[r2SCAN+rVV10] bare Si(100)-p(2×2) with buckled dimers, reaction AlCl3 → AlCl2* + Cl* (dissociative adsorption), 1.18 nm² surface cell (remark: the saddle may be that of another motion): Δμz per cell at the TS relative to the surface before reaction (z along the outward normal) = -0.26 e Å, Hirshfeld charge on the reacting Al atom in the transition state = 0.37 e, Hirshfeld charge on the reacting Cl atom in the transition state = -0.12 e
[r2SCAN+rVV10] Si0.5Ge0.5(100)-2×1 with one H saturating the dangling bond of each dimer atom, etch step (*Ge)(*Si)(*SiH)Ge(OH) + H2O(g) + H2O(g) → (*Ge)(*SiH)Ge(OH)2 + *SiH + H2O(g) (H2O breaking the Ge-Si back bond, with a second H2O as the proton's relay), at the Ge initially bonded to O (1.81 Å), Si (2.40 Å), Si (2.48 Å) and Ge (2.45 Å), breaking its 2.40 Å bond, 1.22 nm² cell (remark: one random arrangement of the alloy): transition-state shift in the cell's outward dipole moment, referenced to the surface before the step = 0.19 e Å, Hirshfeld charge on the reacting Si atom at the transition state = -0.06 e, Hirshfeld charge on the reacting Ge atom at the transition state = 0.28 e, change in perpendicular dipole moment per cell from the starting surface to the end of the step (positive towards the vacuum, any evolved gas removed) = -0.06 e Å
[r2SCAN+rVV10] clean In0.5Ga0.5As(110), etch step CH2F2(g) → CH2F (on 1 As) + F (on 1 Ga) (CH2F2 breaking its C-F bond), 1.46 nm² supercell (remark: the alloy is an ordered stand-in): transition-state shift in the cell's outward dipole moment, referenced to the surface before the step = -0.04 e Å, Δμ⊥ per cell (initial surface → adsorbed products, outward positive) = -0.30 e Å
[r2SCAN+rVV10] Ge(110) surface with each topmost Ge atom bonded to one H atom, etch step (*Ge)(*GeH)GeF2 + F2(g) → (*GeH)GeF3 + *GeF (F2 breaking the Ge-Ge back bond; once the site has reacted with 1 HF), 1.36 nm² supercell: change in perpendicular dipole moment per cell from the starting surface to the end of the step (positive towards the vacuum, any evolved gas removed) = -0.49 e Å
[r2SCAN+rVV10] α-cristobalite SiO2(101) with 4.9 single silanols per nm², etch step (*CH2)(*O)2SiF + H(g) → (*CH2)(*O)SiF• + *OH (H• breaking the Si-O back bond, from the O side; CH2 in place of one of the site's O neighbours), 1.63 nm² cell: change in perpendicular dipole moment per cell from the starting surface to the end of the step (positive towards the vacuum, any evolved gas removed) = -0.10 e Å
[r2SCAN+rVV10] otherwise uncovered AlN(10-10), reaction Al(CH3)2* → AlCH3* + CH3* (decomposition of an adsorbed fragment; the group's CH3 moves to a surface Al atom that is three or more bonds from its site, and its Al atom bonds to a surface N atom that is two bonds from its site) at two bonded surface atoms (Al-H and N-Al(CH3)2), 1.23 nm² surface cell: change in the supercell dipole normal to the surface (positive outward), products adsorbed vs. before the step = 0.11 e Å
[r2SCAN+rVV10] β-Si3N4(10-10) with surface group densities of 4.5 nm⁻² for NH2 and 4.5 nm⁻² for NH, etch step (*N)3SiF + HF(g) + H2O(g) → (*N)2SiF2 + *NH + H2O(g) (HF breaking the Si-N back bond, with H2O as the proton's relay), 1.32 nm² supercell: change in perpendicular dipole moment per cell from the starting surface to the end of the step (positive towards the vacuum, any evolved gas removed) = 0.01 e Å
[r2SCAN+rVV10] pristine (110) facet of InP, reaction AsH3(g) → AsH2* + H* (dissociative adsorption; AsH2 goes to the In atom and H to the P atom) at two top atoms that face each other across a trough (bare In and bare P), 1.47 nm² surface cell: Δμz per cell at the TS relative to the surface before reaction (z along the outward normal) = 0.16 e Å, change in the supercell dipole normal to the surface (positive outward), products adsorbed vs. before the step = -0.08 e Å
[r2SCAN+rVV10] bare β-Ga2O3(010), etch step CHF3(g) → CF2 (near the surface, with no covalent bond to it) + F (on 2 Ga) + H (on 1 O) (CHF3 breaking its C-F bond), 1.37 nm² cell (remark: other bonds change too; the surface is metastable, as it has a lower form): transition-state shift in the cell's outward dipole moment, referenced to the surface before the step = 0.18 e Å
[r2SCAN+rVV10] hydroxylated MgO(111), 13.1 bridging OH/nm², etch step *Mg + *OH + HCl(g) + H2O(g) → *Mg-Cl + H2O(g) + H2O(g) (HCl turning OH into H2O, with H2O as the proton's relay), 0.91 nm² supercell (remark: the saddle covers only a later part of the step; the saddle may be that of another motion): transition-state shift in the cell's outward dipole moment, referenced to the surface before the step = -1.26 e Å